* aqueous cleavage of the Si-H bond of SiH(CH3)2-H (a cluster model of hydrogen-rich SiC or SiCO) by F⁻, extra explicit waters: 3, etchant: 1 M, mechanism: associative: r2SCAN-D4/SMD//B3LYP-D4 (remark: this method missed its lab check; in ωB97M-V/SMD it lies below a neighboring minimum, so is no barrier from that side) Gibbs energy of the second transition state relative to the separated reactants (Si-H breaks, 25 °C) 85.2 kJ/mol
* 4H-SiC(0001), with one H on each top Si atom, etch step (*C)2SiH2 + H(g) → (*C)SiH3 + *C• (H• breaking the Si-C back bond, from the Si side; once the site has reacted with 1 H2), 0.98 nm² cell: transition-state theory on RPBE//r2SCAN+rVV10 (remark: r2SCAN+rVV10 missed its lab check on barriers; a lower path may exist; on the hexagonally stacked one of this polytype's two terraces; semilocal DFT tends to lower or remove radicals' barriers) log10 of the rate of crossing the barrier in s⁻¹ (from the gas at 1 Torr, per free site, 25 °C) 0.9
* the reaction SiH2Cl2* → SiHCl2* + H* on Ni/Si-terminated NiSi(111) precovered with 1.9 (Cp) per nm², 1.54 nm² cell: harmonic transition-state theory on RPBE//rev-vdW-DF2 (remark: an adsorbed state may be short-lived; getting through the layer probably has a higher barrier; no saddle, as the path falls straight to the products; the reactant is unbound in this method, so this means little) log10 of the forward rate constant in s⁻¹ (200 °C) 11.1, log10 of the forward rate constant in s⁻¹ (300 °C) 11.1, log10 of the forward rate constant in s⁻¹ (400 °C) 11.1
* InP (F-43m) with Ca on 6.25% of the In sites (1.2×10²¹ cm⁻³), periodic array of neutral dopants, at the undoped r2SCAN+rVV10 lattice, no spin-orbit coupling: DFT (r2SCAN) (remark: not checked against measurements) number of free holes per dopant 1
* zincblende boron monophosphide in F-43m, #216, Ag-for-B substitution (AgB), chemical potentials referenced to the elemental phases: rev-vdW-DF2 with HSE06 band edges (remark: not converged with the cell's size; not checked against measurements) formation energy with Fermi level in mid gap 5.40 eV, most stable charge with Fermi level in mid gap 0.00 e
* single Mg adatom on the Mo(100) surface: transition-state theory on RPBE with PBEsol's prefactor (remark: the same calculation in r2SCAN+rVV10 missed its lab check on barriers; the program warned about an electronic state) rate per path of hopping in the easiest direction (25 °C) 200000 s⁻¹, rate per path of hopping in the easiest direction (100 °C) 6.4e+06 s⁻¹, rate per path of hopping in the easiest direction (250 °C) 3.3e+08 s⁻¹, rate per path of hopping in the easiest direction (400 °C) 2.9e+09 s⁻¹
* monoclinic HfO2 in P21/c, W on Hf's site next to a vacancy of O, on the O site with 4 Hf neighbours at a mean 2.20 Å, net spin 2 μB at charge +2 and 1 μB at charge +1, in a metastable form at charge +2: DD-r2SCAN (remark: such values missed their lab check) relaxation energy (charge +2, from the geometry of charge +1) 1.10 eV, Huang Rhys factor (charge +2, from the geometry of charge +1) 41, effective phonon energy (charge +2, along the +2/+1 configuration coordinate) 22 meV, relaxation energy (charge +1, from the geometry of charge +2) 1.12 eV, Huang Rhys factor (charge +1, from the geometry of charge +2) 38, effective phonon energy (charge +1, along the +2/+1 configuration coordinate) 24 meV
* an interstitial N2 molecule in amorphous In-Ga-Zn oxide (In:Ga:Zn = 5:1:3), mean over sites beside voids: HISS + transition-state theory with r2SCAN prefactors (remark: a learned potential made the glass; not checked against measurements; a lower hop is often missed; one hop doesn't show how mobile it is) log10 of the lowest-barrier hop's rate per second (charge 0, N2 moves to another place, at 100 °C) -7.1, log10 of the lowest-barrier hop's rate per second (charge 0, N2 moves to another place, at 250 °C) -1.5, log10 of the lowest-barrier hop's rate per second (charge 0, N2 moves to another place, at 400 °C) 1.5
* bilayer ZnBr₂ on SnSe₂ (CdI₂-type, parallel, AbC AbC), anion positions in capital letters, lowest plane first, strained to remove the lattice mismatch: rev-vdW-DF2 (remark: not checked against measurements) electrostatic potential step (vacuum above minus below) 114.5 mV, interlayer shear mode of rigid layers 14.7 cm-1, interlayer breathing mode of rigid layers 27.1 cm-1
* fully strained Si₀.₅Ge₀.₅ on Si(001), Ge atom (bonded to 1 Si at 2.41 Å and 2 Ge at 2.48 to 2.50 Å; 2.0 Å from the defect's centre; 6.1 Å into the Si0.5Ge0.5 from the interface) at a Si vacancy (charge -2; 4.9 Å into the Si0.5Ge0.5 from the interface) in a stack: HSE06 ΔSCF (remark: atoms' shifts narrowly missed their lab check; one small model of the interface) core-level Ge 2p binding-energy shift (relative to the same atom without the defect) -1.16 eV
* bare monoclinic-phase ZrO₂ (-111) substrate, Si atom (in C3H9OSi; bonded to O and 3 C) of reacted SiMe3(OH) (split into C3H9OSi (on Zr) and H (on O)), adsorbed at an areal density of 0.75/nm²: r2SCAN on r2SCAN+rVV10 geometries (remark: other products may be lower) Bader charge of Si (ground state) 2.91 e, Bader charge of Si (with the core hole, counting its charge) 2.26 e, adsorbate's gain of Bader electrons with the core hole (which overstates the charge transfer) 0.16
* O interstitial in amorphous Ga-Zn-O (Ga:Zn = 1:1): HSE06 (relaxed in HSE06) (remark: a learned potential made the glass; not checked against measurements, and a related check on crystals missed) standard deviation over sites of the transition level (0/-2) 0.19 eV, standard deviation over sites of the transition level (0/-1) 0.24 eV, standard deviation over sites of the transition level (-1/-2) 0.23 eV, standard deviation over sites of the transition level above valence band (0/-2) 0.21 eV, standard deviation over sites of the transition level above valence band (0/-1) 0.22 eV, standard deviation over sites of the transition level above valence band (-1/-2) 0.27 eV
* clean RuO₂(110), ordered monolayer of the carboxylic acid C19H38O2 (R-COOH → RCOO* + H*, R = octadecyl, H* on a surface anion): rev-vdW-DF2 (remark: not checked against measurements; r2SCAN+rVV10's magnetism here may be an artefact; a small difference, which magnifies errors; at one density or more, without spin, though the layer may be magnetic) reaction energy per added molecule (on going from 2.55 to 3.40 per nm², negative if favourable) -3.0 eV
* Ga replacing As near the interface between an Al₂O₃ overlayer and In₀.₅Ga₀.₅As(110), 5.1 Å into the In₀.₅Ga₀.₅As from interface 1, the upper (110) face of In₀.₅Ga₀.₅As against Al₂O₃, site bonded to 2 Ga + 2 In: hybrid DFT (HSE06) (remark: one site in one model) net spin moment (charge state -2) 0.00 μB, length of the Ga atom's shortest bond, to Ga (charge state -2) 2.383 Å, intrinsic atomic orbital (IAO) charge of the Ga atom (charge state -2) -0.46 e
* beta-gallia in C2/m, #12, vacancy–Mg complex (VGa–MgGa), at Ga sites with 4 O neighbors (average 1.84 Å) and 6 O neighbors (average 2.00 Å), spin moment 2 μB in the -2 charge state and 1 μB in the -3 charge state, with the -3 charge state in a metastable structure: HISS (remark: the pair isn't bound at some charges; the host also self-traps holes; its two charges lie on unlike sites; such values missed their lab check) emission width at 0 K (hole capture at charge -3) 0.60 eV
* hexagonal lanthanum(III) oxide in P-3m1, #164, O–Al complex (Oᵢ–Al_La), charge +1, spin 1/2, about C1 symmetry, nucleus: O with 1 Al at 1.83 Å and 3 La at 2.49 to 2.58 Å, 2.4 Å from the atom with the most spin: DD-PBE0 on HSE06 geometries isotropic ¹⁷O hyperfine coupling a -22.8 MHz, axial ¹⁷O hyperfine coupling b (A∥ = a + 2b) -18.7 MHz, quadrupole coupling eQVzz/h of ¹⁷O -1.49 MHz, net spin on the atom (in its Voronoi cell) 0.110 electrons